Simulation summary

PbCdTi2 (Pmmm), Cd-site Mg, 1 in 8 by DFT (PBE) → N(E) within ~0.4 eV of E_F 0.933 states/eV per atom
OsTiP (P31m), neutral P vacancy (next to 3 Os and 6 Ti), 27-atom cell by r2SCAN meta-GGA → N(E) within ~0.4 eV of E_F 0.436 states/eV per atom
MnVBe (Ama2) by DFT (PBEsol) → N(E) within ~0.4 eV of E_F 0.842 states/eV per atom
WNbS2Te2, 2D sheet by DFT (PBE) (remark: doubtful) → N(E) within ~0.4 eV of E_F 0.491 states/eV per atom